Simulation summary

Task: estimate the r2SCAN+rVV10 result for PbSrPBr [R3m, #160].
Answer: median energy of the optical transitions 4.497 eV

Task: estimate the HSE result for Sr2FeAsO6 [I4/m, #87] (in the ferromagnetic phase).
Answer: magnetic moment 0.50 μB/atom

Task: estimate the GGA-PBEsol result for ScNbMn2 [P4/mmm, #123].
Answer: density of states within about 0.2 eV of the Fermi level 1.068 states/eV per atom, spin polarisation near the Fermi level -65.23 % and largest spin moment on one atom 0.905 μB

Q: What does r²SCAN give for C14H10Br2 [P21/c] (at 0.5 GPa)?
A: The hole mass (harmonic mean over directions) is 5.264 m_e.

Q: What does r²SCAN give for Ti2Cu3 [P4/nmm, #129] (+2.4% isotropic strain within the (001) plane)?
A: The strain normal to the (001) plane is -2.067 %.

Task: estimate the vdW-DF-C09 result for Ti3MoAl2 [P-3m1, #164] (under uniaxial strain of +1.5% in the [0001] direction, other dimensions fixed) (remark: doubtful: the average over energy may be far from the value at the Fermi level itself, and can even change the other way).
Answer: density of states within about 0.2 eV of the Fermi level 0.468 states/eV per atom

Task: estimate the PET-OMat-S+D3(BJ) (machine-learned potential) result for Ga5Al3Se5S3 [P3m1] (at 4.5 GPa).
Answer: volume 21.1 Å³/atom

Task: estimate the EV93 result for Sc3Fe2Co6Ni [R-3m, #166].
Answer: density of states within about 0.4 eV of the Fermi level 1.076 states/eV per atom, spin polarisation near the Fermi level -55.59 % and largest spin moment on one atom 2.360 μB